crystal	space group	system	theory	remark	energy of formation [eV]
orthorhombic Nb4GaTe6Se2	Imm2, orthorhombic	neutral Nb on the Te site (Nb_Te) (site 2 of 3), 26-atom supercell, referenced to the pure elements	HSE06	doubtful: it includes the strain energy of another functional's geometry	3.03